crystal; space group; case; functional; remark; result
FeCo7 intermetallic; Fmmm, No. 69; -; PBE; -; "average DOS within approximately ±0.2 eV of the Fermi level 1.055 states/eV per atom; degree of spin polarisation around EF -72.19 %; maximum atom-resolved spin moment 2.665 Bohr magnetons"
η-AuSn4; Ccce; -0.75% biaxial strain in the (010) plane; SCAN; -; "average DOS within approximately ±0.2 eV of the Fermi level 0.392 states/eV per atom; E_strain 0.788 meV atom⁻¹; mean in-plane stress (negative in compression) -0.679 GPa"
ZrMoN2; R-3m; +0.75% biaxial strain in the (0001) plane; WC; -; average DOS within approximately ±0.2 eV of the Fermi level 0.554 states/eV per atom
iron gallium telluride (FeGa2Te4); P-42m, No. 111; -; PBE; not the ground state; "average DOS within approximately ±0.2 eV of the Fermi level 0.386 states/eV per atom; degree of spin polarisation around EF -49.93 %; maximum atom-resolved spin moment 3.031 Bohr magnetons"